Computed values

DFT (r2SCAN) run on AuZn3 (space group Pm-3n, #223), neutral Zn vacancy (V_Zn), Zn-rich finished: formation energy before geometry optimization = 0.56 eV
DFT (r2SCAN) run on Cu3GeO2(PO4)2 (space group P2_1/m, #11), neutral P vacancy (V_P), site 2e at 0.5 0.25 0.13, P-rich finished: formation energy before geometry optimization = 15.05 eV, change in total magnetic moment = 1 μ_B
DFT (r2SCAN) run on CsCl-type ruthenium monosilicide (space group Pm-3m, #221), neutral Ru vacancy (V_Ru), Ru-rich finished: formation energy before geometry optimization = 2.49 eV, change in total magnetic moment = 0.0 μ_B
DFT (r2SCAN) run on LaZnGa (space group P6_3/mmc, #194), neutral Zn vacancy (V_Zn), Zn-rich (remark: Another defect let the crystal relax to a form that is 20 meV per atom lower, so the crystal is unstable at 0 K, and these numbers are for the undistorted form) finished: formation energy before geometry optimization = 1.54 eV